formula & space group & case & theory & remark & highest phonon wavenumber at q = 0 (without LO–TO splitting) [cm^-1] \\
\hline
C$_{26}$H$_{26}$S$_{2}$ & P$\bar{1}$ & - & SevenNet-0+D3(BJ) (machine-learned potential) & doubtful: it relaxed to a cell whose proportions differ from the given one's by over 8%; without LO-TO splitting & 3155 \\
C1 Nb10 Si6 & P$\bar{3}$1m & - & PET-OMat-S (machine-learned potential) & without LO-TO splitting & 543 \\
O5 Ra1 Rh1 Sr2 & Immm & - & PET-MAD-S 1.6 (machine-learned potential) & without LO-TO splitting & 574 \\
C11H6ClO3P & P-1 & at 4.5 GPa & PET-MAD-S 1.6+D3(BJ) (machine-learned potential) & without LO-TO splitting & 3294 \\
Ag1 Cu3 Zn4 & P4/mmm & - & PET-OMat-S (machine-learned potential) & without LO-TO splitting & 202 \\
Ag1 Au1 K2 O2 & C2/m & - & PBEsol & without LO-TO splitting & 541 \\
O3 Sr1 Zn2 & Immm & - & rigid-ion Morse (force field) & without LO-TO splitting & 644 \\
C2F6Hg2O6S2 & P-1 & at 1.5 GPa & SevenNet-0+D3(BJ) (machine-learned potential) & without LO-TO splitting & 1168 \\